Computed values

| formula | case | functional | remark | lowest-energy charge state with the Fermi level at the Al0.25Ga0.75N valence band edge [e] | stable defect charge state at EF = EC of Al0.25Ga0.75N [e] |
|---|---|---|---|---|---|
| Si dangling bond (backed by three N) with the Si replaced by P, near the interface of Si3N4 on the polar faces of Al0.25Ga0.75N | a-Si3N4/Al0.25Ga0.75N(000-1) N-face, interface 2, 1.0 Å into the a-Si3N4 | HSE | one site in one model; shallow levels aren't counted; the defect moves or rebonds away from this site | 2 | -1 |